Calculated properties

compound & case & functional & remark & lower end of the estimated range of log10 of the oxidised TiN versus SiO$_2$ uptake-rate ratio at 150 °C & lower end of the estimated range of log10 of the oxidised TiN versus SiO$_2$ uptake-rate ratio at 250 °C & lower end of the estimated range of log10 of the oxidised TiN versus SiO$_2$ uptake-rate ratio at 350 °C & log10 of the oxidized-TiN/SiO$_2$ uptake rate ratio, upper limit, at 150 °C & log10 of the oxidized-TiN/SiO$_2$ uptake rate ratio, upper limit, at 250 °C & log10 of the oxidized-TiN/SiO$_2$ uptake rate ratio, upper limit, at 350 °C \\
\hline
TiN(111) bearing a full monolayer of O on the next N sites, one third of them capped with H, vs. amorphous SiO$_2$ at 4.1 OH/nm² & initial uptake of (1,3-cyclohexadiene)(p-cymene)ruthenium with no inhibitor, p$_{precursor}$ = 10 Pa & transition-state theory on rev-vdW-DF2//r2SCAN+rVV10 (no better than guessing on published processes) & this method missed its lab check on sticking probabilities; first steps on ideal surfaces, not a film's selectivity; one patch of a glass that a learned potential made; the limits are for a further step that takes 1 s or no time; the slab has a lower form; this approach missed its lab check on selectivity; uptake on SiO2 may be too low & -11.1 & -8.5 & -6.7 & 3.2 & 5.4 & 6.2 \\